Simulation summary

SevenNet-l3i5 (machine-learned potential) run on (110)-oriented bcc W surface, thickness t = 6.8 Å finished: γ_surf = 3.3 J m-2 [experimental value: W (Im-3m): mean surface energy 2.9 J/m²]
CHGNet 0.3.0 (machine-learned potential) run on rhombohedral FeNiHfTiO6 (space group R3) finished: Debye temperature from elastic wave velocities = 376.5 K
GFN1-xTB (tight binding) run on cubic Si4Ge3C (space group P-43m) finished: electronic density of states near the Fermi level (within about 0.4 eV) = 0.168 states/eV per atom, polycrystalline shear modulus in the Voigt-Reuss-Hill approximation = 46.67 GPa, Young's modulus (Voigt–Reuss–Hill average) = 121.1 GPa, mixing enthalpy with respect to F-43m SiGe and F-43m SiC = 138.2 meV per atom, Poisson's ratio (Voigt–Reuss–Hill average) = 0.297, empirically predicted hardness H_V = 7.047 GPa
rev-vdW-DF2 run on trigonal Sc4GeTe7 (space group P-3m1), substitutional iodine impurity at the tellurium site (site 4 of 4), 1 out of 21 finished: substitutional energy = 0.5 eV
WC run on Pd2AuSn2 (space group P3m1) finished: electronic density of states near the Fermi level (within about 0.2 eV) = 0.319 states/eV per atom
DFT-r2SCAN run on (100)-oriented orthorhombic MoPtNi surface (space group Imm2), thickness t = 4.0 Å finished: work function Φ = 4.9 eV
DFT-PBE run on (010)-oriented orthorhombic CuSe2 surface (space group Pnnm), thickness t = 15.6 Å finished: electronic density of states near the Fermi level (within about 0.2 eV) = 0.560 states/eV per atom
DFT-PBE run on Ca2Be4As3P (space group P1), Se substituting for As (site 2 of 3), 1 in 15 finished: calculated largest eigenvalue gap in the neighborhood of the Fermi level = 0.674 eV, calculated energy separation between the highest filled and lowest empty states = 0.000 eV
DFT-PBE run on monoclinic ordered Mg0.25Cd0.25Zn0.5O (space group Cm), substitutional copper impurity at the zinc site (site 2 of 2), 1 out of 8 finished: substitutional energy = 2.4 eV
DFT (LDA) run on (11-20)-oriented rhombohedral Ba2N surface (space group R-3m), thickness t = 7.9 Å finished: γ_surf = 0.6 J m-2
PET-MAD-S 1.6 (machine-learned potential) run on rhombohedral ordered In0.5Al0.5N (space group R3m) finished: volume per atom = 13 Å³/atom
DFT-PBE run on B2 HfRu (space group Pm-3m), (110) surface, 11.4 Å film finished: calculated band gap = 0.0 eV